Calculated properties

Q: What does DFT (r2SCAN) give for Ba4NpHf3O12 (Im-3m)?
A: The sizes of spin moments (with spin-orbit coupling, Np) is 2.40 μB.

Task: estimate the DFT (r2SCAN) result for orthorhombic CdSnO3.
Answer: mean Bader charge (Cd) 1.33 e, mean Bader charge (Sn) 2.59 e and mean Bader charge (O) -1.30 e